Calculated properties

Q: What does r²SCAN give for BaIrIn5 in P4/mmm?
A: The electric field gradient (EFG) V_zz at iridium nuclei is -1.59 ×10²¹ V/m² and the η_Q(Ir) is 0.00.

Q: What does HSE06 with a spin-orbit shift give for a vertical SnS2/BiTeBr heterostructure of monolayers?
A: The calculated energy gap of BiTeBr is 1.226 eV and the calculated energy gap of SnS2 is 2.457 eV.

Task: estimate the G0W0 from HSE06 result for CuPbAsS3 in Pmn21, orthorhombic (r2SCAN-optimized structure).
Answer: calculated direct gap E_g^dir 1.98 eV
Experimentally, CuPbAsS3 (Pmn21) has a band gap of 1.33 eV (295 K).

Task: estimate the r²SCAN result for the 193Ir Mössbauer spectrum of MgIr2Ga2 in P4/mbm.
Answer: quadrupole splitting ΔE_Q of Ir 2.65 mm/s, electric field gradient (EFG) V_zz at iridium nuclei 15.4 ×10²¹ V/m² and η_Q(Ir) 0.86

Task: estimate the r²SCAN result for 197Au Mössbauer spectroscopy of AlAuCaSr in Amm2, orthorhombic.
Answer: quadrupole splitting ΔE_Q of Au 2.81 mm/s, electric field gradient (EFG) V_zz at gold nuclei 24.1 ×10²¹ V/m² and η_Q(Au) 0.79

Task: estimate the r²SCAN result for AuCuPtSc in I-4m2, tetragonal.
Answer: electric field gradient (EFG) V_zz at gold nuclei 11.4 ×10²¹ V/m² and η_Q(Au) 0.00

Q: What does r2SCAN+rVV10 and r2SCAN give for Al2Te5 in I4/m, tetragonal?
A: The electron polaron mass is 0.80 mₑ.

Q: What does r²SCAN give for TaCoIrCu in F-43m?
A: The Weiss temperature θ_W is -191 K and the maximum spin wave speed c_max is 61 km s⁻¹.

Q: What does r²SCAN give for the 193Ir Mössbauer spectrum of Y3Ir2Sn3 in Cmcm?
A: The quadrupole splitting ΔE_Q of Ir is 3.27 mm/s, the electric field gradient (EFG) V_zz at iridium nuclei is 21.1 ×10²¹ V/m² and the η_Q(Ir) is 0.21.

Q: What does r2SCAN with HSE06 band edges give for the Al_Sn defect in SnSe2O6 in P21/c, monoclinic (in the growth environment that most promotes this defect) (remark: further charges may be stable)?
A: The ΔH_f (E_F = E_VBM + E_g/2) is 0.23 eV.

Q: What does r2SCAN with spin–orbit coupling give for AgCu2Pd9 in P4/mmm, tetragonal?
A: The magnetocrystalline anisotropy constant is -0.029 MJ/m³, the magnetocrystalline anisotropy energy is -0.0035 meV per magnetic atom and the spin magnetization is 0.08 T.

Task: estimate the r²SCAN result for MgSrH4 in Cmc21, orthorhombic.
Answer: electron polaron mass 1.6 mₑ

Q: What does r2SCAN+rVV10 give for P21/m NbSe3(001) on Pm-3m CoGa(110)?
A: The work of separation is 1.17 J/m^2, the smallest cross-interface atomic separation is 2.33 Å and the Φ(NbSe3) − Φ(CoGa) is 0.34 eV.

Q: What does r²SCAN give for RuIrF6 in P312?
A: The abs(C_Q) for Ir is 21.6 MHz and the highest-frequency Ir NQR line is 10.8 MHz.

Task: estimate the r2SCAN+rVV10 result for AuCs3Te2 in R-3c, rhombohedral.
Answer: abs(C_Q) for Au 668 MHz and highest-frequency Au NQR line 334 MHz

Task: estimate the r2SCAN with spin–orbit coupling result for Sn2Cu5Mn in P4/mmm, tetragonal.
Answer: orbital moment μ_L of Mn for spins parallel to the c axis 0.021 Bohr magnetons and orbital moment μ_L of Mn for spins parallel to the a axis 0.012 Bohr magnetons

Task: estimate the r²SCAN result for 197Au Mössbauer spectroscopy of AuBa4LiO6 in Cmcm, orthorhombic.
Answer: quadrupole splitting ΔE_Q of Au 3.35 mm/s, electric field gradient (EFG) V_zz at gold nuclei 30.9 ×10²¹ V/m² and η_Q(Au) 0.35

Q: What does r2SCAN with spin–orbit coupling give for electrons in HfGeTe in P4/nmm (remark: The undoped crystal's own electrons and holes change the coefficient by 10 μV/K or more up to 10²¹ per cm³ at 300 K, up to 10²¹ at 600 K and up to 10²¹ at 900 K, and the second set's often at heavier doping and lower temperature too. Those values, of which some even have their sign reversed, hang on the overlap, and on giving electrons and holes the same relaxation time. r2SCAN can close a real gap. HSE06 gives these bands no gap)?
A: The thermoelectric power (TEP) at 600 K with doping of 1e+18 per cubic centimetre is 1 μV K⁻¹, the thermoelectric power (TEP) at 600 K with doping of 1e+19 per cubic centimetre is 1 μV K⁻¹, the thermoelectric power (TEP) at 600 K with doping of 1e+20 per cubic centimetre is 1 μV K⁻¹ and the thermoelectric power (TEP) at 600 K with doping of 1e+21 per cubic centimetre is 4 μV K⁻¹.

Q: What does r²SCAN give for the 197Au Mössbauer spectrum of Pt4AuP in C2/c?
A: The quadrupole splitting ΔE_Q of Au is -0.72 mm/s, the electric field gradient (EFG) V_zz at gold nuclei is -5.97 ×10²¹ V/m² and the η_Q(Au) is 0.92.

Q: What does r²SCAN give for CuRb4Si2O7 in P-1, triclinic (at 300 kelvin)?
A: The κ_lat (a axis) is 1.1 W m⁻¹ K⁻¹ and the κ_L,c is 0.95 W m⁻¹ K⁻¹.

Task: estimate the HSE06 with spin–orbit coupling result for positive charge carriers (holes) in ZnSrOSe in P63mc, hexagonal.
Answer: thermoelectric power (TEP) at 300 K with doping of 1e+18 per cubic centimetre 443 μV K⁻¹, thermoelectric power (TEP) at 300 K with doping of 1e+19 per cubic centimetre 252 μV K⁻¹, thermoelectric power (TEP) at 300 K with doping of 1e+20 per cubic centimetre 105 μV K⁻¹ and thermoelectric power (TEP) at 300 K with doping of 1e+21 per cubic centimetre 45 μV K⁻¹

Task: estimate the r²SCAN result for Nb2GdO6 in P-1, triclinic.
Answer: gadolinium site moment 6.87 Bohr magnetons

Task: estimate the r2SCAN shifted to the HSE06 gap result for CuSbP2O8 in P21/m, monoclinic.
Answer: photovoltaic efficiency limit of a 0.5 μm film from direct optical transitions 29.7 %

Task: estimate the r2SCAN with spin–orbit coupling result for holes in Ba3Cd2Sb4 in C2/m (remark: The undoped crystal's own electrons and holes change the coefficient by 10 μV/K or more up to 10²⁰ per cm³ at 300 K, up to 10²⁰ at 600 K and up to 10²¹ at 900 K, and the second set's often at heavier doping and lower temperature too. Those values, of which some even have their sign reversed, hang on the overlap, and on giving electrons and holes the same relaxation time. r2SCAN can close a real gap. HSE06 gives these bands no gap).
Answer: thermoelectric power (TEP) at 300 K with doping of 1e+18 per cubic centimetre -7 μV K⁻¹, thermoelectric power (TEP) at 300 K with doping of 1e+19 per cubic centimetre -5 μV K⁻¹ and thermoelectric power (TEP) at 300 K with doping of 1e+20 per cubic centimetre 19 μV K⁻¹